vacancy-ordered double perovskite PtCs2I6, gap: HSE06, wavelength: 589, thickness: 500 | PBE with spin-orbit coupling, by independent particles and with the shift to HSE06's gap, where absorption reaches 1 per μm (remark: by direct transitions alone, 0.32 eV above the indirect gap) | absorption onset (α = 1 μm⁻¹) with SOC 1.40 eV
cubic ZnTe, gap: HSE06, wavelength: 589, thickness: 500 | PBE with spin-orbit coupling, by independent particles and with the shift to HSE06's gap, where absorption reaches 1 per μm | absorption onset (α = 1 μm⁻¹) with SOC 2.08 eV
IrTe6Br3 [R-3c], gap: HSE06, wavelength: 589, thickness: 500 | PBE with spin-orbit coupling, by independent particles and with the shift to HSE06's gap, where absorption reaches 1 per μm (remark: by direct transitions alone, 0.28 eV above the indirect gap) | absorption onset (α = 1 μm⁻¹) with SOC 1.66 eV
orthorhombic PbLiBr3 [Pnma, #62], gap: HSE06, wavelength: 589, thickness: 500 | PBE with spin-orbit coupling, by independent particles and with the shift to HSE06's gap, where absorption reaches 1 per μm | absorption onset (α = 1 μm⁻¹) with SOC 3.49 eV
orthorhombic LuLaS3 [Cmcm, #63], gap: HSE06, wavelength: 589, thickness: 500 | PBE with spin-orbit coupling, by independent particles and with the shift to HSE06's gap, where absorption reaches 1 per μm (remark: by direct transitions alone, 1.08 eV above the indirect gap) | absorption onset (α = 1 μm⁻¹) with SOC 2.61 eV
rhombohedral RhSc3O6 [R-3, #148], gap: HSE06, wavelength: 589, thickness: 500 | PBE with spin-orbit coupling, by independent particles and with the shift to HSE06's gap, where absorption reaches 1 per μm | absorption onset (α = 1 μm⁻¹) with SOC 3.98 eV
BiTeI [P3m1], gap: HSE06, wavelength: 589, thickness: 500 | PBE with spin-orbit coupling, by independent particles and with the shift to HSE06's gap, where absorption reaches 1 per μm | absorption onset (α = 1 μm⁻¹) with SOC 0.69 eV